Formula & Case & Theory & Remark & Result \\
\hline
bare Ru(0001) & trimethylaluminium adsorbed on a full inhibitor layer of acetic acid (bound by AcOH → C2H3O2* + ½ H2; 7.6 per nm²), 1.57 nm² cell & transition-state theory on rev-vdW-DF2//r²SCAN+rVV10 & not checked against measurements; the inhibitors move aside, over an unknown barrier; with estimated vibrations & activation energy for molecular desorption from the Arrhenius equation at 250 °C 0.65 eV; common logarithm of k_des in s⁻¹ for the molecularly adsorbed species leaving intact at 150 °C 10.8; common logarithm of k_des in s⁻¹ for the molecularly adsorbed species leaving intact at 250 °C 12.3 \\
amorphous Al2O3 with 7.2 OH/nm² & H2O adsorbed on a full inhibitor layer of bis(dimethylamino)dimethylsilane (bound by SiMe2(NMe2)2 + H* → SiC4H12N* + C2H7N; 1.8 per nm²), A = 1.11 nm² per cell & transition-state theory on optB88-vdW//r²SCAN+rVV10 & r2SCAN+rVV10 missed its lab check on layers' densities and losses; one patch of a glass that a learned potential made; the slab has a lower form & activation energy for molecular desorption from the Arrhenius equation at 250 °C 0.66 eV; common logarithm of k_des in s⁻¹ for the molecularly adsorbed species leaving intact at 150 °C 9.0; common logarithm of k_des in s⁻¹ for the molecularly adsorbed species leaving intact at 250 °C 10.6; common logarithm of k_des in s⁻¹ for the molecularly adsorbed species leaving intact at 350 °C 11.6; common logarithm of k_des in s⁻¹ for the molecularly adsorbed species leaving intact at 450 °C 12.3 \\
amorphous SiO2 with 4.1 OH/nm² & (cyclopentadienyl)trimethoxohafnium adsorbed on a full inhibitor layer of bis(dimethylamino)dimethylsilane (bound by SiMe2(NMe2)2 + H* → SiC4H12N* + C2H7N; 2.1 per nm²), less one molecule per cell,, A = 1.45 nm² per cell & transition-state theory on HSE06-D3(BJ)//r²SCAN+rVV10 & not checked against measurements; one patch of a glass that a learned potential made; the reference layer relaxed to a lower form; the slab has a lower form; with estimated vibrations & activation energy for molecular desorption from the Arrhenius equation at 250 °C 0.84 eV; common logarithm of k_des in s⁻¹ for the molecularly adsorbed species leaving intact at 150 °C 8.3; common logarithm of k_des in s⁻¹ for the molecularly adsorbed species leaving intact at 250 °C 10.2; common logarithm of k_des in s⁻¹ for the molecularly adsorbed species leaving intact at 350 °C 11.5 \\
amorphous Si3N4 with 4.3×10¹⁴ cm⁻² NH2 and 4.3×10¹⁴ cm⁻² NH & MoCl5 adsorbed on a full inhibitor layer of butylamine (bound by BuNH2 → C4H11N*; 1.7 per nm²), A = 1.16 nm² per cell & transition-state theory on r²SCAN+rVV10 & not checked against measurements; one patch of a glass that a learned potential made; the slab has a lower form; with estimated vibrations & activation energy for molecular desorption from the Arrhenius equation at 400 °C 2.41 eV; log10 of the pre-exponential factor for molecular desorption in s⁻¹ at 400 °C 19.1; common logarithm of k_des in s⁻¹ for the molecularly adsorbed species leaving intact at 250 °C -4.2; common logarithm of k_des in s⁻¹ for the molecularly adsorbed species leaving intact at 400 °C 1.0; common logarithm of k_des in s⁻¹ for the molecularly adsorbed species leaving intact at 550 °C 4.3 \\
clean W(110) surface & bis(cyclopentadienyl)dihydridomolybdenum adsorbed on a full inhibitor layer of aniline (bound by aniline → C6H6N* + ½ H2; 2.0 per nm²), A = 1.48 nm² per cell & transition-state theory on r²SCAN+rVV10 & not checked against measurements; with estimated vibrations & activation energy for molecular desorption from the Arrhenius equation at 250 °C 1.48 eV; log10 of the pre-exponential factor for molecular desorption in s⁻¹ at 250 °C 17.9; common logarithm of k_des in s⁻¹ for the molecularly adsorbed species leaving intact at 150 °C 0.2; common logarithm of k_des in s⁻¹ for the molecularly adsorbed species leaving intact at 250 °C 3.6; common logarithm of k_des in s⁻¹ for the molecularly adsorbed species leaving intact at 350 °C 5.9 \\
amorphous HfO2 with 6.7 OH/nm² & tetrakis(tert-butoxo)hafnium adsorbed on a full inhibitor layer of (dimethylamino)trimethylsilane (bound by SiMe3(NMe2) + H* → SiC3H9* + C2H7N; 2.5 per nm²), A = 1.19 nm² per cell & transition-state theory on optB88-vdW//r²SCAN+rVV10 & not checked against measurements; crowded by its periodic images; one patch of a glass that a learned potential made; with estimated vibrations & activation energy for molecular desorption from the Arrhenius equation at 250 °C 1.29 eV; common logarithm of k_des in s⁻¹ for the molecularly adsorbed species leaving intact at 150 °C 5.5; common logarithm of k_des in s⁻¹ for the molecularly adsorbed species leaving intact at 250 °C 8.4; common logarithm of k_des in s⁻¹ for the molecularly adsorbed species leaving intact at 350 °C 10.4 \\